DFT results

## AgErTe₂ (R3̄m)
GGA-PBEsol results
average volume per atom: 27.4 A^3/atom

## VPd2 (Immm), -1.6% uniaxial strain along [001]
MEAM (force field) results
E_strain: 2.400 meV/atom
tension-positive uniaxial stress: -3.465 GPa